First-principles data

Q: What does r2SCAN meta-GGA give for FeNi₂Se₄ [C2/m, monoclinic]?
A: The G is 34.7 GPa, the elastic modulus is 89.2 GPa, the ν is 0.28, the theoretical density is 6.50 g/cm^3, the hydrostatic bulk modulus is 67.4 GPa and the universal anisotropy factor A_U is 0.25.